DFT results

Task: estimate the HSEsol result for orthorhombic VAlF₅ in Immm, no. 71.
Answer: magnetic moment per atom 0.43 μB per atom

Task: estimate the r²SCAN+SOC result for Fe2Co4InGa in P4/mmm.
Answer: magnetic moment per atom 1.33 μB per atom